Calculated properties

crystal & space group & theory & result \\
\hline
monoclinic MnCoZn$_4$ & #12 & r2SCAN & formation energy per atom -0.05 eV/atom \\
Cr2NiIr & P4/mmm & r2SCAN & absolute value of the nuclear quadrupole coupling constant of nickel 0.960 MHz; maximum nickel nuclear quadrupole resonance (NQR) frequency 0.480 MHz \\
SrCaPd2Al4 & Amm2 & r2SCAN & shear modulus of elasticity 35.7 GPa; E 88.7 GPa; Poisson's coefficient ν 0.24; density 4.36 g/cm³; bulk modulus of elasticity 53.0 GPa; elastic anisotropy (universal index) 0.75 \\
Ti2NbPt9 & P4/mmm & r2SCAN & Ti–Pt nearest-neighbor distance 2.76 Å; Nb–Pt nearest-neighbor distance 2.78 Å; Pt–Pt nearest-neighbor distance 2.78 Å \\
ZnNiOS & P63mc & r2SCAN & magnetic moment 0.00 μ_B/atom \\
LiTlHgF6 & P-31c & r2SCAN shifted to the HSE06 gap & refractive index at 589 nm (E ⊥ c) 1.68; index of refraction for c-polarized light (589 nm) 1.65 \\
hexagonal Sc$_2$Ni$_{12}$As$_7$ & #174 & r2SCAN & formation energy per atom -0.51 eV/atom \\
triclinic PtC$_{10}$N$_2$H$_8$Br$_2$Cl$_2$ & #2 & r2SCAN+rVV10 shifted to the HSE06 gap & refractive index at 589 nm nearly parallel to a* 1.72; refractive index at 589 nm in a direction 5° from the b axis 2.04; RI at 589 nm (11° from the c axis) 2.17 \\
monoclinic TlCr$_5$Se$_8$ & #12 & r2SCAN & bulk-to-shear modulus ratio 1.76; longitudinal wave velocity 3.95 km/s; transverse wave speed c$_T$ 2.25 km/s; Debye velocity 2.50 km/s; Debye temperature 266 K; minimum phonon thermal conductivity 0.60 W/m·K \\
HfNbTe4 & P2/m & HSE06 & calculated bandgap 0.00 eV \\
monoclinic Rb$_2$SrGeCl$_6$ & #14 & r2SCAN+rVV10 & hole effective mass at 11 degrees from the direction perpendicular to the ab plane 1.5 m_0; m$_h$ at 11° to [100] 1.7 m_0; hole mass along the b-axis 1.8 m_0 \\
AgPSe & Pnma & r2SCAN & R(450 nm) 36 %; R(550 nm) 33 %; R(633 nm) 32 %; R(650 nm) 32 % \\